Calculated properties

Compound; System; Theory; Remark; Result
gas-phase dissociation V(O)Et3⁺ (rearranged) → V(O)Et2 + C2H5⁺; -; ωB97M-V//ωB97X-D3(BJ); not checked against measurements; D(0 K) 3.70 eV
Ga2O3 in the amorphous state; "Ga atom (bonded to 5 O; 3.96 Å from the defect) at an O vacancy (charge 0; the missing O was bonded to 3 Ga; nearest metals Ga at 1.7 Å, Ga at 1.7 Å, Ga at 2.1 Å, Ga at 3.1 Å and Ga at 3.2 Å)"; LAK on r²SCAN geometries; "such values missed their lab check; a learned potential made the glass"; C_Q(⁷¹Ga) 23.6 MHz
an O vacancy with added NH near the interface of monoclinic HfO2(001) on amorphous SiO2; 0.2 Å into the monoclinic HfO2 from interface 1; HISS; "one site in one model; shallow levels aren't counted"; "stable charge state with the Fermi level at the VBM of monoclinic HfO2 2 e; thermodynamically stable charge q with EF at EC of monoclinic HfO2 0.00 e"
pristine Mo(110); "surface Mo atom (bonded to H and 10 Mo; level with the adsorbate-free surface's top heavy atom; one of 2 alike) beside reacted NiCp2 (split into C10H9Ni (on Mo) and H (on Mo)), coverage 0.89 per nm²"; r²SCAN+rVV10; other products may be lower; "Mo-H bond distance 1.89 angstrom; shortest Mo–Mo bond length 2.65 angstrom; longest Mo–Mo bond 3.11 angstrom"